Simulation summary

According to r²SCAN+rVV10, a free-standing (110) slab of tetragonal (P42/nmc) HfO2 with 4 cation layers (3.6 x 3.6 x 5.2 Å reference cell for hkl, uncovered surfaces, symmetry kept fixed) (remark: the same calculation in HSE06 missed its lab check; keeps its phase only while its symmetry is held; the k-mesh can miss a band edge) has an ionisation energy from the bulk band edge (mean of both faces) of 8.35 eV.
At the r²SCAN+rVV10 level, a vacuum-separated Hf0.5Zr0.5O2 (011) slab containing 3 cation layers and constructed from the monoclinic structure (space group P21/c) (Hf and Zr ordered on alternating planes, unpassivated) (remark: not checked against measurements; the k-mesh can miss a band edge) shows an IP (surface with the higher vacuum level) of 7.24 eV, an ionisation potential referenced to the lower of the two faces' vacuum levels of 6.49 eV, an electron affinity (EA) at the higher-vacuum-level face of 3.41 eV, an electron affinity of the surface with the lower vacuum level of 2.66 eV and a theoretical E_g (counting any surface states) of 3.83 eV.
According to one-shot HSE06 on r²SCAN+rVV10 orbitals and geometries, a free-standing cubic (P-43m) ZrO2(111) slab with 5 cation layers (at -6% biaxial strain, bare, held to its symmetry) (remark: this method missed its lab check; keeps its phase only while its symmetry is held; the k-mesh can miss a band edge) has an IP (bulk VBM, P⁺ surface) of 8.33 eV and an IE from the bulk valence band edge (P⁻ face) of 8.51 eV.
According to r²SCAN+rVV10, a free-standing (001)-cut slab of Pbca TiO2 (brookite) containing 6 layers of metal atoms (reference cell for hkl: 9.2 × 5.4 × 5.1 Å, adsorbate loading per face: 5 H2O per 50 Å²) (remark: the same calculation in HSE06 missed its lab check; some molecules are loosely bound and turn easily; sensitive to the arrangement of H; the k-mesh can miss a band edge) has an IP (bulk VBM, higher-vacuum-level side) of 6.72 eV and an ionisation potential from the bulk valence band maximum at the lower-vacuum-level face of 5.98 eV.
At the r²SCAN+rVV10 level, an unsupported 6-cation-layer (100) slab cleaved from ferroelectric o-HfO2 (Pca21) (polar axis c, 1×2 cell, bare, doped with 1 Al for Hf and 1 interstitial H per 51 Å² cell, dopants in the second cation layer) (remark: not checked against measurements; includes a lasting rearrangement of the host; the k-mesh can miss a band edge) shows an ionization energy (IE) on the side nearer the dopant atoms of 7.92 eV, a far-side ionization potential (IP) of 7.67 eV, an E_vac − E_CBM at the surface near the dopants of 3.62 eV, a far-side electron affinity of 3.37 eV and a theoretical E_g (counting any surface states) of 4.30 eV.
At the r²SCAN+rVV10 level, an isolated slab of 14 cation layers cleaved from bulk α-Ga2O3 (corundum, R-3c) along the (01-12) plane (indexing cell: 5.0 × 5.0 × 13.4 Å, adsorbates: none) (remark: not checked against measurements; the k-mesh can miss a band edge) shows an E_vac − E_VBM averaged over both surfaces of 6.98 eV, a χ (mean of both faces) of 3.98 eV and a theoretical E_g (counting any surface states) of 2.99 eV.
According to one-shot HSE06 on r²SCAN+rVV10 orbitals and geometries, a free-standing (100) film of 6 cation layers cut from polar orthorhombic (Pca21) Hf0.5Zr0.5O2 (polar axis c, Hf and Zr in alternate planes, 1×2 cell, bare, doped with 2 La for Hf and 1 O vacancy per 51 Å² cell, dopants in the middle layers) (remark: not checked against measurements; the doped film is only metastable; the k-mesh can miss a band edge) has an ionisation energy (face with the higher vacuum level before doping) of 7.87 eV, an ionisation energy (face with the lower vacuum level before doping) of 8.42 eV, an electron affinity (face with the higher vacuum level before doping) of 3.10 eV, an electron affinity (face with the lower vacuum level before doping) of 3.64 eV and a theoretical E_g (counting any surface states) of 4.77 eV.
At the one-shot HSE06 on r²SCAN+rVV10 orbitals and geometries level, a free-standing (100) film of 2 cation layers cut from body-centred tetragonal (P42/mnm) GaN (indexing cell: 5.5 × 5.5 × 3.2 Å, adsorbates: none) (remark: not checked against measurements; the k-mesh can miss a band edge) shows an E_vac − E_VBM averaged over both surfaces of 6.32 eV, a χ (mean of both faces) of 2.83 eV and a theoretical E_g (counting any surface states) of 3.49 eV.